| Formula | Symmetry | Case | Method | EA [eV] |
|---|---|---|---|---|
| (001) ordered Cd0.5Zn0.5GeO3 surface | C2/c, No. 15 | 10.6 Å film | GGA-PBEsol | 5.20 |